{"compound": "monoclinic HfO2(001) film on an amorphous SiO2 substrate", "system": "Hf atom (bonded to 6 O at 1.93 to 2.23 Å and 1 H at 2.10 Å; bonded to the added H; 1.3 Å into the monoclinic HfO2 from the interface) at interstitial H (charge -1; 0.5 Å into the amorphous SiO2 from the interface) in a stack", "method": "HSE06 ΔSCF", "remark": "atoms' shifts narrowly missed their lab check; one small model of the interface; the frozen core made Hf's shifts 21% too large in test molecules", "core-level Hf 4f binding-energy shift (relative to the same atom without the defect) [eV]": -1.03}
{"compound": "monoclinic hafnium(IV) oxide", "system": "Lu on the Hf site neighboring a vacant O site, charge +1, on the O site with 3 Hf at 2.04 to 2.14 Å, atom: Hf with 6 O at 2.02 to 2.15 Å, 2.3 Å from the defect", "method": "r2SCAN ΔSCF", "remark": "such values missed their lab check, which had only other elements; the frozen core may make Hf's shifts 10 to 20% too large", "core-level Hf 4f binding-energy shift (relative to the perfect crystal) [eV]": 0.42, "initial-state part of the Hf 4f shift (relative to the perfect crystal) [eV]": 0.40, "final-state (screening) part of the Hf 4f shift (relative to the perfect crystal) [eV]": 0.02}